Simulation summary

L12-ordered AgAu3, Pd substitutional on Ag (PdAg), 1 in 8
functional: DFT (LDA)
remark: doubtful: it includes the strain energy of another functional's geometry
substitution energy: -0.04 eV

ordered InAs0.5P0.5 [P3m1], Cd substitutional on In (CdIn) (next to 1 As and 3 P), 1 in 18
functional: DFT (LDA)
remark: doubtful: it includes the strain energy of another functional's geometry
substitution energy: 0.83 eV